Computed values

Crystal; Symmetry; Theory; Result; experiment
RhSi3As3; Cm, monoclinic; r2SCAN+rVV10; "min. optical phonon freq. (Γ point) 146 cm^-1; highest phonon frequency at Γ with the non-analytical term correction 467 cm^-1"; -
B5H9; I4mm; r2SCAN+rVV10; "ρ_calc 0.82 g/cc; decomposition energy ΔEd (compound minus competing phases) 32 meV atom⁻¹; atomisation energy per atom 3.80 eV atom⁻¹"; density = 0.76 g/cm³ (tetragonal, single crystal)
chalcopyrite CuBTe2; -; r2SCAN+rVV10; mean atomic volume 21 Å³ per atom; -
AgHg2GaTe4; Pmn21; HSE06+D3; "theoretical lowest direct bandgap 0.79 eV; ρ_calc 7.24 g/cc; decomposition energy ΔEd (compound minus competing phases) 6 meV atom⁻¹"; -
AlNi2; P-3m1, trigonal; r²SCAN; magnetization M 0.0 μB per atom; -
SnZrTe; P4/nmm, tetragonal; r2SCAN+rVV10; ΔHf -0.8 eV atom⁻¹; -
RaGeTeO6; P312; r²SCAN; magnetization M 0.0 μB per atom; -
Pd2Y3Si3; Cmcm, orthorhombic; r2SCAN+rVV10; "ρ_calc 6.02 g/cc; decomposition energy ΔEd (compound minus competing phases) 5 meV atom⁻¹; atomisation energy per atom 5.57 eV atom⁻¹; density of states at the Fermi energy 0.30 per eV per atom"; -
M'-TaTbO4; -; r²SCAN; average O 1s screening shift 1.60 eV; -
IrScLu; Pnma, orthorhombic; r²SCAN; ΔHf -0.9 eV atom⁻¹; -
Bi2Au3Na2Cs; R-3m, rhombohedral; HSE06; theoretical lowest direct bandgap 0.31 eV; -
chalcopyrite CdGeP2; I-42d; r²SCAN; average effective mass of the heavier carrier 0.34 m_0; -
TlNaTeO3; Iba2, orthorhombic; r2SCAN+rVV10; mean atomic volume 17 Å³ per atom; -
YScSe2; R-3m; a calculation of the electrons' pair interaction (RPA screening on LDA's bands); electron-electron repulsion parameter μ 0.29; -
NiSrGe2; Cmcm, orthorhombic; r2SCAN+rVV10; ΔHf -0.6 eV atom⁻¹; -
AlRbO2; Fd-3m, cubic; r²SCAN; "ion-clamped dielectric constant 2.66; min. optical phonon freq. (Γ point) -132 cm^-1; highest phonon frequency at Γ with the non-analytical term correction 995 cm^-1"; -